Calculations on Ti4ON4 (space group I4/m) with DFT (r2SCAN) yield a magnetic moment per atom of 0.00 μB per atom.